crystal	theory	remark	segregation energy from the same defect in bulk CuAl2 (negative if bound) [eV]
diffusion of the pair of substitutional S and a vacancy on Cu sites along the (101)[010] symmetric tilt grain boundary in θ-CuAl2	GGA-PBEsol	not checked against measurements; the defect's lowest form includes an antisite, and might come apart; a lower structure of the clean boundary exists	-0.61